Computed values

Task: estimate the HSE06 on r2SCAN+rVV10 geometries result for antipolar orthorhombic (Pbca) Hf0.5Zr0.5O2 with Be on 9.38% of the cation sites and compensating vacancies on 4.69% of the O sites (stress-free, one quasi-random Zr15Hf14Be3O61 cell) (remark: not checked against measurements).
Answer: calculated electronic band gap (counting any defect levels) 5.37 eV

Task: estimate the r2SCAN result for an O atom (bonded to 2 In and 2 Ga; 3.47 Å from the defect) at interstitial H (charge -1; as H on metal; nearest metals In at 1.8 Å, In at 2.1 Å, Ga at 3.3 Å, Zn at 3.4 Å and In at 3.6 Å) in In-Ga-Zn oxide (amorphous, 2:2:1 metal atomic ratio) (remark: such values missed their lab check; a learned potential made the glass; usually not the lowest form at this charge; the sign means little, as η is near 1).
Answer: ¹⁷O quadrupolar coupling constant C_Q 2.52 MHz and η$_{Q}$ 0.95

Task: estimate the PBEsol result for the ferroelectric orthorhombic phase of ZrO$_{2}$ with 12.5% Ge on cation sites, the dopants filling neighbouring cation layers perpendicular to [100] one after another (stress-free, Zr28Ge4O64 cell) (remark: not checked against measurements).
Answer: unit-cell edge length a 5.233 Å, unit-cell parameter b 5.027 Å and unit-cell edge c 5.068 Å

Task: estimate the RPBE result for the hcp Ru(0001) / 4 atomic planes of hcp Ti(0001) / hcp Ru(0001) junction (listed from the bottom up, matched at 16:13:16 surface cells, strained by up to 1.5%, each crystal's close-packed rows turned from the last one's by 14° then 14°) (remark: the same calculation in r2SCAN missed its lab check; an idealized interface).
Answer: work of adhesion between the titanium and the upper ruthenium 4.34 J/m2

Task: estimate the transition-state theory on r2SCAN+rVV10 result for the reaction O-H* + MoCl5 → O-MoCl4* + HCl at a full inhibitor layer of (dimethylamino)trimethylsilane (bound by SiMe3(NMe2) + H* → SiC3H9* + C2H7N; 2.8 per nm²) on amorphous SiO$_{2}$ surface bearing 4.1 OH groups per nm² (1.45 nm² cell, gas at 10 Pa) (remark: not checked against measurements; an unconfirmed saddle; one patch of a glass that a learned potential made; the slab has a lower form; with estimated vibrations).
Answer: log10(A / s⁻¹) for the reaction from the adsorbed state at 400 °C 12.2 and log10 of the forward rate constant from the adsorbed state (s⁻¹) at 400 °C -4.0

Task: estimate the PBEsol result for wurtzite AlN with La on 8.33% of the cation sites (stress-free, one quasi-random Al44La4N48 cell, uniform polarization reversal through the layered hexagonal structure) (remark: not checked against measurements).
Answer: barrier height for polarization switching 227.6 meV per formula unit, energy of the switched state relative to the initial state, with the dopant sites unchanged 0.9 meV per formula unit and P$_{s}$ = ΔP/2 along the c axis 126.1 μC/cm²

Task: estimate the r2SCAN on HSE06 geometries result for a pair made of substitutional F on the O site and substitutional N on the O site (FO–NO) in monoclinic hafnium(IV) oxide (P2$_{1}$/c) (charge -1, spin 1/2, on the O site with 4 Hf at a mean 2.20 Å and the O site with 3 Hf at a mean 2.08 Å, about C1 symmetry, nucleus: Hf with 7 O at 2.05 to 2.26 Å, 5.65 Å from the atom with the most spin) (remark: hardly checked against measurements for such a metal; the orbital term is left out, and may be large; the isotropic part lacks core polarization).
Answer: ¹⁷⁷Hf isotropic hyperfine parameter a$_{iso}$ 16.3 MHz and b(¹⁷⁷Hf) in A∥ = a + 2b -0.45 MHz

Task: estimate the rev-vdW-DF2 result for decomposition of surface-bound SiH to H* and Si* on Si-terminated CoSi$_{2}$ (111) (remark: not checked against measurements).
Answer: reaction energy for separately adsorbed reactants and products 0.07 eV

Q: What does ωB97M-V/SMD//B3LYP-D4 give for the second transition state in the aqueous cleavage of the Si-O bond of Si(OSiH3)F2-OSiH3 (a cluster model of SiO2) by two HF (3 further explicit waters, etchant at 1 mol/L, its parts already together, associative path; at this point: 2 H transfers)?
A: The Wiberg bond index of the Si–O bond to the leaving group is 0.45, the IAO charge on the central Si atom is 2.02 e and the IAO-derived partial atomic charge on the O being displaced is -0.90 e.

Q: What does r2SCAN give for diffusion of the Ir vacancy in bulk IrAl (remark: this method missed its lab check)?
A: The migration barrier E$_{m}$ is 4.77 eV.

Q: What does r2SCAN + T-matrix and Boltzmann transport give for substitutional Mo on the Ga site (MoGa) in zinc-blende gallium monophosphide (F$\bar{4}$3m) (charge -1, no free-carrier scattering, 1e20 defects/cm³) (remark: this method missed its lab check on dopants that give free carriers; the defect's scattering is probably a little low)?
A: The lattice thermal conductivity at 300 K with defect scattering from force-constant changes only is 82.2 W m⁻¹ K⁻¹.

Task: estimate the r2SCAN result for a Ga atom (neighbours O at 1.84, 1.85 and 1.87 Å; nearest metal Ga at 2.59 Å; 1.94 Å from the defect) with the most spin in its sphere at an O vacancy holding one H (charge 0; as H on metal; the missing O was bonded to 2 Ga and 1 Zn; nearest metals Ga at 1.6 Å, Ga at 1.9 Å, Zn at 2.2 Å, Ga at 3.2 Å and Ga at 3.3 Å) in In-Ga-Zn oxide (amorphous, 1:3:2 metal atomic ratio) (remark: not checked against measurements; a learned potential made the glass; this method's Ga and In couplings were 30 to 70% too small in two measured radicals; the isotropic part lacks core polarization; this form is never the stable one in HSE06).
Answer: isotropic hyperfine coupling a$_{iso}$ of gallium-69 2181 MHz, principal value of A(⁶⁹Ga) with the smallest magnitude 2106 MHz, gallium-69 principal hyperfine parameter A of intermediate magnitude 2108 MHz and ⁶⁹Ga hyperfine tensor eigenvalue of greatest magnitude 2327 MHz

Q: What does r2SCAN give for an O atom (bonded to 2 In and 2 Zn; 3.85 Å from the defect) at an O vacancy (charge +2; the missing O was bonded to 2 In, 1 Ga and 1 Zn; nearest metals Zn at 1.9 Å, Ga at 2.0 Å, In at 2.4 Å, In at 2.6 Å and Ga at 3.3 Å) in In-Ga-Zn oxide (amorphous, 2:1:2 metal atomic ratio) (remark: such values missed their lab check; a learned potential made the glass)?
A: The ¹⁷O quadrupolar coupling constant C_Q is 2.92 MHz and the η$_{Q}$ is 0.08.

Task: estimate the B2GP-PLYP-D3(BJ)//ωB97X-D3(BJ) result for gaseous BH2(AsH3) (name: (arsine)dihydridoboron) (remark: not checked against measurements; the neutral has a lower form).
Answer: first vertical ionization energy 6.62 eV, adiabatic ionization energy (AIE) 6.42 eV and adiabatic electron affinity EA_ad (anion undergoes rearrangement) 3.42 eV

Q: What does harmonic transition-state theory on RPBE//rev-vdW-DF2 give for SiHCl$_{2}$* → SiHCl* + Cl* on the Si-terminated tetragonal MoSi$_{2}$(112) surface (remark: no saddle, as the path falls straight to the products)?
A: The log10 of the forward rate constant in s⁻¹ at 200 °C is 8.4, the log10 of the forward rate constant in s⁻¹ at 300 °C is 9.1, the log10 of the forward rate constant in s⁻¹ at 400 °C is 9.6 and the log10 k$_{b}$ (s⁻¹ per site, unit coverages) at 300 °C is 6.9.

Task: estimate the scalar-relativistic ωB97M-V result for the isolated neutral Cu–Cu diatomic system (lowest electronic state found, relative to the separate atoms) (remark: not checked against measurements).
Answer: two-body interaction energy at 1.2 Å separation 33.42 eV, two-body interaction energy at 1.3 Å separation 20.14 eV, two-body interaction energy at 1.4 Å separation 11.69 eV, two-body interaction energy at 1.5 Å separation 6.367 eV, two-body interaction energy at 1.6 Å separation 3.002 eV and two-body interaction energy at 1.8 Å separation -0.448 eV

Task: estimate the rev-vdW-DF2 result for W_3/GaAs(110) (clean surface) (lowest form found, including any reaction with the surface) (remark: the same calculation in r2SCAN+rVV10 missed its lab check; it reacts with the surface, and a lower structure may well be missing).
Answer: E$_{b}$ = [n E$_{adatom}$/slab − E$_{cluster}$/slab − (n − 1) E$_{slab}$]/n 1.65 eV, energy per atom above the bulk-metal reference 2.42 eV and cluster binding energy per atom with respect to atoms in vacuum (> 0 if bound) 6.31 eV

Q: What does ωB97M-V//ωB97X-D3(BJ) give for the gas-phase dissociation TaCl4(OiPr)⁻ → TaCl3(OiPr) + Cl⁻ (remark: not checked against measurements)?
A: The 0 K dissociation energy is 2.49 eV.

Task: estimate the r2SCAN-D4//ωB97X-D3(BJ) result for the gas-phase dissociative electron attachment e⁻ + SiMe3(vinyl) → SiMe3 + C2H3⁻ (remark: not checked against measurements).
Answer: thermochemical threshold at 0 K 3.49 eV

Q: What does r2SCAN ΔSCF on r2SCAN+rVV10 geometries give for an N atom (bonded to 2 C) of gaseous N-methylmethanimine (MeNCH2) (isolated molecule)?
A: The N 1s photoelectron peak position on a vacuum-referenced binding-energy scale calibrated with one experimental line is 405.16 eV, the N 1s chemical shift referenced to the nitrogen atom bonded to 3 H in the free NH$_{3}$ molecule is -0.36 eV, the initial-state contribution to the N 1s core-level shift relative to N bonded to 3 H in gas-phase NH$_{3}$ is 0.70 eV and the final-state contribution to the N 1s core-level shift relative to N bonded to 3 H in gas-phase NH$_{3}$ is -1.06 eV.

Q: What does r2SCAN+rVV10 give for B3-type Ga$_{0.75}$Sc$_{0.25}$N with B at 4.17% cation-site occupancy (stress-free, one quasi-random Ga34Sc12B2N48 cell) (remark: not checked against measurements)?
A: The unit-cell edge length a is 4.546 Å.

Task: estimate the r2SCAN result for a Zn atom (bonded to 4 O; 3.84 Å from the defect) at interstitial H (charge +1; as a hydroxyl; nearest metals Zn at 2.4 Å, Zn at 2.5 Å, Zn at 2.6 Å, In at 2.7 Å and Zn at 2.9 Å) in amorphous InGaZnO$_{4}$ (a-InGaZnO$_{4}$) (remark: such values missed their lab check; a learned potential made the glass; includes a lasting rearrangement of the glass).
Answer: C_Q(⁶⁷Zn) -26.8 MHz and η$_{Q}$ 0.77

Q: What does HSE06 give for substitutional Ti on the Zr site (TiZr) in baddeleyite (zirconium(IV) oxide) (charge +1, spin 1/2, about C1 symmetry, nucleus: O with 3 Zr at 2.04 to 2.17 Å, 2.77 Å from the atom with the most spin) (remark: a lower, rearranged state exists)?
A: The oxygen-17 hyperfine interaction tensor eigenvalue closest to zero is 0.22 MHz, the ¹⁷O HFC principal value A$_{ii}$ (second largest in magnitude) is 0.40 MHz, the ¹⁷O A-tensor eigenvalue of largest magnitude is -17.0 MHz and the core-polarization contribution to the ¹⁷O isotropic hyperfine coupling constant is 4.76 MHz.

Q: What does PBEsol give for layered hexagonal (held flat) GaN with Sc on 16.7% of the cation sites (clamped to the wurtzite phase's (0001) plane at 0% biaxial strain, one quasi-random Ga40Sc8N48 cell) (remark: not checked against measurements)?
A: The unit-cell edge length a is 3.238 Å and the unit-cell edge c is 4.951 Å.

Task: estimate the r2SCAN+rVV10 result for Sc-doped polar orthorhombic Hf$_{0.5}$Zr$_{0.5}$O$_{2}$ (Pca2₁) with Sc on 12.5% of cation sites and charge-compensating vacancies on 3.12% of O sites ((111) film at +2% biaxial strain, one quasi-random Hf14Zr14Sc4O62 cell) (remark: the polar phase is strongly distorted).
Answer: Z*(Sc), mean 3.93 e, Z*(Hf), mean 5.18 e, Z*(Zr), mean 5.28 e and Z*(O), mean -2.62 e

Q: What does r2SCAN+rVV10 give for the reaction Sn-O + HF → Sn-F + H-O of one molecule with one Sn-O bond in amorphous SnO2 (at one 1.97 Å bond picked for a low product, with the attacked Sn bonded to 5 O, and the leaving O to 2 Sn at an angle of 142° to the bond) (remark: this method missed its lab check on reaction energies; a learned potential made the glass; other bonds change too; the search is unsure in glasses with a metal; the molecule splits at another bond first; the attacked bond doesn't fully break)?
A: The change in Gibbs free energy on reaction at 1 bar per gaseous species and 25 °C is -1.31 eV, the change in Gibbs free energy on reaction at 1 bar per gaseous species and 400 °C is -0.70 eV and the change in Gibbs free energy on reaction at 1 bar per gaseous species and 900 °C is 0.09 eV.

Task: estimate the r2SCAN with semicore states result for a Ga atom (bonded to 4 O at 1.79 to 1.87 Å) in In-Ga-Zn oxide (amorphous, 1:1:2 metal atomic ratio) (defect-free, quenched sample 6) (remark: such values missed their lab check; a learned potential made the glass).
Answer: nuclear quadrupole coupling constant C_Q of ⁷¹Ga -17.7 MHz

Task: estimate the scalar-relativistic CCSD(T) result for an isolated pair of neutral B and Sc atoms (lowest electronic state found, relative to the separate atoms) (remark: not checked against measurements).
Answer: two-body interaction energy at 0.1 Å separation 7852.0 eV, two-body interaction energy at 0.125 Å separation 5528.1 eV, two-body interaction energy at 0.15 Å separation 4096.0 eV, two-body interaction energy at 0.2 Å separation 2453.5 eV, two-body interaction energy at 0.25 Å separation 1560.9 eV and two-body interaction energy at 0.3 Å separation 1035.6 eV

Task: estimate the optB88-vdW on rev-vdW-DF2 geometries result for an ordered monolayer of the carboxylic acid C13H10O2 (R-COOH → RCOO* + ½ H2, R = biphenyl-4-yl) on bare W(110) surface (4.72 molecules per nm², 2 per cell) (remark: not checked against measurements; noisy by about 0.05 eV).
Answer: WF of the uncoated surface 5.06 eV

Task: estimate the r2SCAN+rVV10 result for a single Ru atom on unsupported monolayer hexagonal BN with a six-atom ring hole passivated by 6 H, one per rim atom (at the transition state for passing through).
Answer: distance from the sheet's mid-plane 0.05 Å, q$_{Bader}$(Ru) 0.04 e, atomic moment of ruthenium by Hirshfeld analysis 0.00 μB, N↑ − N↓ 0 μB, nearest-neighbor Ru–H distance 1.56 Å and nearest-neighbor Ru–B distance 1.94 Å

Task: estimate the HSE06 result for In,Nb-codoped polar orthorhombic ZrO$_{2}$ (Pca2₁) with 12.5% In and 12.5% Nb on the cation sites (stress-free, one quasi-random Zr24In4Nb4O64 cell) (remark: not checked against measurements).
Answer: Hill average of the bulk modulus, K$_{H}$ 152 GPa and arithmetic mean of the Voigt and Reuss shear moduli 92 GPa

Q: What does ωB97M-V//PBE0-D3(BJ) give for the gas-phase reaction SeI2 + NH3 → SeI(NH2) + HI (remark: not checked against measurements)?
A: The ΔH$_{rxn}$ at 298 K is 62.7 kJ/mol, the ΔG (298 K, 1 bar) is 63 kJ/mol, the ΔG (500 K, 1 bar) is 63 kJ/mol and the ΔG (700 K, 1 bar) is 62 kJ/mol.